{"compound": "NbRh5", "space_group": "Cmmm, no. 65", "method": "r²SCAN", "density of states within about 0.2 eV of the Fermi level [states/eV per atom]": 0.750}
{"compound": "Sc5Pd4Ge6", "space_group": "C2/m, no. 12", "system": "neutral neon interstitial defect (Ne_{i}), 30-atom host supercell", "method": "GGA-PBEsol", "density of states within about 0.4 eV of the Fermi level [states/eV per atom]": 0.339}
{"compound": "Ba3Ti2S7", "space_group": "I4/mmm, no. 139", "system": "neutral vacancy on the barium sublattice (V_{Ba}) (12-fold site), 24-atom host supercell", "method": "r²SCAN", "mean outward shift of the defect site's first shell of neighbours [Å]": -0.014, "largest shift of a host atom [Å]": 0.072}
{"compound": "Nb2CuC", "space_group": "P63/mmc, no. 194", "system": "neutral vacancy on the niobium sublattice (V_{Nb}), 32-atom cell, chemical potentials of the pure elements", "method": "r²SCAN", "formation energy [eV]": 3.5}
{"compound": "MgZn3S2Te2", "space_group": "Pmm2, no. 25", "method": "SevenNet-l3i5 (machine-learned potential)", "volume [Å³ per atom]": 26}
{"compound": "CoPt8 (110) surface", "space_group": "I4/mmm, no. 139", "system": "film 17.5 angstroms in thickness", "method": "GAM", "magnetic moment [μB per atom]": 0.6}
{"compound": "CaBi2S4", "system": "neutral vacancy on the bismuth sublattice (V_{Bi}) in a sheet, 28-atom host supercell", "method": "r²SCAN", "remark": "doubtful", "ionization energy [eV]": 6.1}
{"compound": "Pt2Cu", "system": "(0001) slab, thickness ~13 Å, Ni replacing the outermost Pt atoms", "method": "HSE", "work function [eV]": 5.0}
{"compound": "TiMoAl2 (010) surface", "space_group": "Imm2, no. 44", "system": "film 12.6 angstroms in thickness", "method": "optB88-vdW", "density of states within about 0.2 eV of the Fermi level [states/eV per atom]": 0.693}
{"compound": "MgPtNiAl", "space_group": "F-43m, no. 216", "method": "GGA-PBEsol", "lowest optical phonon at the zone centre (negative if imaginary) [cm⁻¹]": 130.6}
{"compound": "VPd5Cu4 (110) surface", "space_group": "P4/mmm, no. 123", "system": "film 8.5 angstroms in thickness", "method": "DFT-LDA", "density of states within about 0.2 eV of the Fermi level [states/eV per atom]": 0.605, "spin polarisation near the Fermi level [%]": 28.43, "largest spin moment on one atom [μB]": 1.863}
{"compound": "CaY2O2 (100) surface", "space_group": "I4/mmm, no. 139", "system": "film 3.9 angstroms in thickness", "method": "r2SCAN+D3(BJ)", "work function [eV]": 2.8}